First-principles data

At the r²SCAN, from the Fermi surface level, Ni4GeSi7 (space group P-43m) shows a mean plasma frequency of 4.75 eV.
At the r²SCAN, from the Fermi surface level, Hf2AlN MAX phase (space group P63/mmc) shows a mean plasma frequency of 4.33 eV.